Calculations on NbF4 (space group I4/mmm) with hybrid DFT (HSE06) yield a largest unsigned sphere-projected magnetic moment among niobium sites of 0.44 μB.

With hybrid DFT (HSE06), we obtain for LiY5Mo2O12 (space group Cm) a largest unsigned sphere-projected magnetic moment among molybdenum sites of 0.76 μB.

With hybrid DFT (HSE06), we obtain for Fr2MnV2O6Br2 (space group Cmm2) a largest unsigned sphere-projected magnetic moment among manganese sites of 4.08 μB.

Calculations on MgFeV(P2O7)2 (space group P1) with hybrid DFT (HSE06) yield a largest unsigned sphere-projected magnetic moment among iron sites of 4.02 μB, a largest unsigned sphere-projected magnetic moment among vanadium sites of 1.53 μB and a largest unsigned sphere-projected magnetic moment among oxygen sites of 0.11 μB.